First-principles data

At the RPBE//rev-vdW-DF2 level, the reaction Ru(dmbd)(CO)3* + O* → Ru(CH3C(CH2)C(CH2)CH2)(CO)3* + OH* on Ru(10-15) (dmbd: 2,3-dimethylbutadiene) (remark: this method puts whole depositions too far uphill) shows a reaction energy relative to isolated adsorbed species, without coadsorbate interactions of 0.03 eV.